First-principles data

Yb2Au3Sn2 in R-3m
functional: r2SCAN
hyperbolic bandwidth: 0.00 eV
average imaginary part of the interband relative permittivity (800–2500 nm): 47

PtBi2Te in R-3m, #166
functional: r2SCAN+rVV10
hyperbolic bandwidth: 0.00 eV
average imaginary part of the interband relative permittivity (800–2500 nm): 41

Sc2PdCuAl4 in Amm2, #38
functional: r2SCAN
hyperbolic bandwidth: 0.00 eV
average imaginary part of the interband relative permittivity (800–2500 nm): 34

Ca2LaNi in Amm2, #38
functional: r2SCAN
hyperbolic bandwidth: 0.00 eV
average imaginary part of the interband relative permittivity (800–2500 nm): 34

Ba3AgIn2 in Cmmm
functional: r2SCAN
hyperbolic bandwidth: 0.00 eV
average imaginary part of the interband relative permittivity (800–2500 nm): 28

Li2BaCu2P2 in R-3m, #166
functional: r2SCAN
hyperbolic bandwidth: 0.08 eV
average imaginary part of the interband relative permittivity (800–2500 nm): 1.9

AuSb2 (gold diantimonide) in P-3m1, #164
functional: r2SCAN+rVV10
hyperbolic bandwidth: 0.00 eV
average imaginary part of the interband relative permittivity (800–2500 nm): 57

MgCo2NiC in P4/mmm, #123
functional: r2SCAN
hyperbolic bandwidth: 0.00 eV
average imaginary part of the interband relative permittivity (800–2500 nm): 31

La6Ru2Sn in C2/m, #12
functional: r2SCAN
hyperbolic bandwidth: 0.00 eV
average imaginary part of the interband relative permittivity (800–2500 nm): 40

HoRhIn5 in P4/mmm, #123
functional: r2SCAN
hyperbolic bandwidth: 0.00 eV
average imaginary part of the interband relative permittivity (800–2500 nm): 29

RhAu2Zn8 in C2/m, #12
functional: r2SCAN
hyperbolic bandwidth: 0.00 eV
average imaginary part of the interband relative permittivity (800–2500 nm): 43

CaZr4Rh5 in P4/mmm, #123
functional: r2SCAN
hyperbolic bandwidth: 0.00 eV
average imaginary part of the interband relative permittivity (800–2500 nm): 34

Zr5Te4 in I4/m, #87
functional: r2SCAN
hyperbolic bandwidth: 0.00 eV
average imaginary part of the interband relative permittivity (800–2500 nm): 30

Sr6Au5As in Immm, #71
functional: r2SCAN
hyperbolic bandwidth: 0.00 eV
average imaginary part of the interband relative permittivity (800–2500 nm): 21

Mg4RhGa in I4/mcm, #140
functional: r2SCAN
hyperbolic bandwidth: 0.00 eV
average imaginary part of the interband relative permittivity (800–2500 nm): 35

CaAu3Sn2 in C2/m, #12
functional: r2SCAN
hyperbolic bandwidth: 0.00 eV
average imaginary part of the interband relative permittivity (800–2500 nm): 39

Sc3Ir2Zn in Cmmm
functional: r2SCAN
hyperbolic bandwidth: 0.00 eV
average imaginary part of the interband relative permittivity (800–2500 nm): 33

Ni2CuZn3 in P4/mmm, #123
functional: r2SCAN
hyperbolic bandwidth: 0.00 eV
average imaginary part of the interband relative permittivity (800–2500 nm): 27

Sr2CaPdPt6B2 in R-3m
functional: r2SCAN
hyperbolic bandwidth: 0.00 eV
average imaginary part of the interband relative permittivity (800–2500 nm): 40

Sc6Ni2Al in Immm, #71
functional: r2SCAN
hyperbolic bandwidth: 0.00 eV
average imaginary part of the interband relative permittivity (800–2500 nm): 41

TiSbS2 in R-3m, #166
functional: r2SCAN
hyperbolic bandwidth: 0.02 eV
average imaginary part of the interband relative permittivity (800–2500 nm): 22

In4GaSn in P4/mmm
functional: r2SCAN
hyperbolic bandwidth: 0.00 eV
average imaginary part of the interband relative permittivity (800–2500 nm): 53

Cu2AuSn4 in R-3m, #166
functional: r2SCAN
hyperbolic bandwidth: 0.00 eV
average imaginary part of the interband relative permittivity (800–2500 nm): 50

Ru2Rh6Pt in C2/m, #12
functional: r2SCAN
hyperbolic bandwidth: 0.00 eV
average imaginary part of the interband relative permittivity (800–2500 nm): 102